{"formula": "YScAuAg", "sg": "F-43m", "xc": "r2SCAN", "ΔH_f [eV per atom]": -0.60}
{"formula": "HfGeO4", "sg": "P4/nbm", "xc": "r2SCAN+D3(BJ)-ATM", "remark": "doubtful", "harmonic average of the effective mass of holes over crystal directions [mₑ]": 2.074}
{"formula": "Ga12Al2CN13", "sg": "C2", "xc": "vdW-DF2", "remark": "doubtful", "highest spin moment of any atom [μB]": 0.213}
{"formula": "Sc2Ir6B", "sg": "Fm-3m", "case": "titanium at the scandium position, sublattice concentration 1/8", "xc": "N12", "average DOS within approximately ±0.4 eV of the Fermi level [states/eV per atom]": 0.447}
{"formula": "Hf2NbAl", "sg": "Cmcm", "case": "(010) surface, 9.9 Å film", "xc": "HSE06", "calculated electronic band gap [eV]": 0.00}
{"formula": "Ti2WAl", "sg": "P4/mmm", "case": "neutral aluminum-on-tungsten antisite, 32-atom simulation cell", "xc": "r2SCAN+SOC", "average DOS within approximately ±0.4 eV of the Fermi level [states/eV per atom]": 0.597}
{"formula": "MgAgCu", "sg": "P4/nmm", "xc": "HSE06", "remark": "doubtful: it includes the strain energy of another functional's geometry", "ΔH_f [eV per atom]": -0.10}
{"formula": "SrAs", "sg": "Immm", "case": "neutral vacancy on the arsenic sublattice, 32-atom host supercell, Sr-rich regime", "xc": "vdW-DF-C09", "remark": "doubtful: it includes the strain energy of another functional's geometry", "energy of formation [eV]": -0.45}
{"formula": "GeSe2", "sg": "I-42d", "case": "tellurium at the selenium position, sublattice concentration 1/32", "xc": "r2SCAN", "energy of substitution [eV]": 0.49}
{"formula": "CuH3NCl", "sg": "I213", "case": "Br substituting for Cl, 1 in 8", "xc": "LDA", "remark": "doubtful: it includes the strain energy of another functional's geometry", "energy of substitution [eV]": 0.33}
{"formula": "InSb2Te4", "case": "two-dimensional (2D) nanosheet", "xc": "WC", "vacuum work function [eV]": 4.54}
{"formula": "LaCo2SiP", "sg": "I4mm", "case": "Se substituting for P, 1 in 5", "xc": "PBEsol", "lattice parameter a [Å]": 3.947, "c-axis length [Å]": 9.869, "average bond length at the dopant site (4 nearest neighbors) [Å]": 2.354, "atomic volume change ΔΩ/Ω_0 [%]": 1.236}
{"formula": "Ta2Ru", "sg": "Fmmm", "xc": "r2SCAN", "remark": "doubtful: the average over energy may be far from the value at the Fermi level itself, and can even change the other way", "average DOS within approximately ±0.4 eV of the Fermi level [states/eV per atom]": 0.776}
{"formula": "CoPt8", "sg": "I4/mmm", "case": "(100) surface, 4.1 Å film", "xc": "PBEsol", "vacuum work function [eV]": 5.26}
{"formula": "Li2TiN2", "sg": "P-3m1", "xc": "HSE06", "calculated electronic band gap [eV]": 1.93}
{"formula": "MgPtSn", "sg": "P-62m", "xc": "r2SCAN+D3(BJ)", "volume per atom [A^3/atom]": 18.8}
{"formula": "CoIn2", "sg": "Fddd", "case": "(010) surface, 4.7 Å film", "xc": "r2SCAN", "magnetic moment per atom [μB per atom]": 0.52}
{"formula": "CaLa2SnN", "sg": "P2/m", "case": "Ti substituting for Sn, 1 in 6", "xc": "r2SCAN", "lattice parameter a [Å]": 4.948, "length of lattice vector b [Å]": 5.116, "c-axis length [Å]": 5.109, "average bond length at the dopant site (12 nearest neighbors) [Å]": 3.545, "atomic volume change ΔΩ/Ω_0 [%]": 0.701}
{"formula": "Hf3Rh2NiGa3", "sg": "P31m", "case": "neutral gallium-on-hafnium antisite, 27-atom simulation cell", "xc": "r2SCAN", "average DOS within approximately ±0.4 eV of the Fermi level [states/eV per atom]": 0.463}
{"formula": "Fe3Pt2Ni3", "sg": "P4mm", "case": "ruthenium at the iron position (next to 6 Fe, 2 Ni and 4 Pt), sublattice concentration 1/12", "xc": "r2SCAN", "average DOS within approximately ±0.4 eV of the Fermi level [states/eV per atom]": 0.721, "spin polarisation of the electronic states near the Fermi level [%]": -53.87, "total spin magnetic moment of the cell [μB]": 47.21, "highest spin moment of any atom [μB]": 3.270}
{"formula": "SrMgPt2Zn", "sg": "I-4m2", "xc": "r2SCAN+SOC", "average DOS within approximately ±0.4 eV of the Fermi level [states/eV per atom]": 0.340}
{"formula": "VCr3", "sg": "Cmcm", "case": "neutral carbon interstitial, 32-atom simulation cell", "xc": "HSE06", "average DOS within approximately ±0.4 eV of the Fermi level [states/eV per atom]": 0.433}
{"formula": "BaTa2O6", "sg": "P-31m", "xc": "MACE-MPA-0+D3(BJ) (machine-learned potential)", "G_Hill [GPa]": 40.54, "Young's modulus (Voigt–Reuss–Hill average) [GPa]": 105.9, "c11 [GPa]": 218.0, "c12 [GPa]": 112.9, "c13 [GPa]": 41.99, "c33 [GPa]": 95.95}
{"formula": "Ag2HgSnS4", "sg": "Pmn21", "case": "chlorine at the sulfur position (site 2 of 3), sublattice concentration 1/16", "xc": "PBEsol+D3(BJ)", "calculated gap between the highest occupied and lowest unoccupied levels [eV]": 0.000}